We ran HSE06-D3(BJ)//r2SCAN+rVV10 with a ωB97M-V cluster correction on the reaction O-H* + InMe3 → O-InMe2* + CH4 (first ligand exchange) on α-cristobalite SiO<sub>2</sub>(101) with 2.4 OSi(CH3)3 nm⁻² and 2.4 OH nm⁻² (1.63 nm² supercell) (remark: not checked against measurements) and found that its reactant E<sub>ad</sub> (negative for exothermic adsorption) is -0.74 eV, its reaction energy from separated reactants to separated products is -1.16 eV, its E(adsorbed products before desorption) − E(separated reactants) is -1.39 eV and its energy of desorption of the volatile reaction product is 0.23 eV.